Calculated properties

crystal; symmetry; method; remark; net moment [μB/atom]
Sr2PdCu; P63/mmc; r²SCAN+rVV10; -; 0.00
monoclinic Fe₃Ga₃Mn₂; Cm; r2SCAN meta-GGA; -; 0.00
La2(CN2)3; C2/c; r2SCAN meta-GGA; -; 0.00
tetragonal Ga₂Mn₆N; P4/mmm; r2SCAN meta-GGA; -; 0.84
tetragonal BeP₂Pb; I4̄2d; r2SCAN meta-GGA; -; 0.00
monoclinic Ge₅Se₄Te; C2/m; r²SCAN+rVV10; -; 0.00
monoclinic BiIn₇Mg₁₆N₃₂P₈; Cm; r²SCANh; -; 0.00
hexagonal Ag₃Li₃Sn; P6₃/m; r²SCAN+rVV10; -; 0.00
trigonal BiSbTe₂; P3m1; r²SCAN+rVV10; -; 0.00
monoclinic La₂N₃Zr₂; C2/m; r2SCAN meta-GGA; -; 0.00
triclinic Ge₄O₁₀Sn; P1̄; HSE06 hybrid DFT; -; 0.00
monoclinic In₅Lu₆O₁₈Rh; Cm; r²SCANh; the magnetic order is undecided; 0.07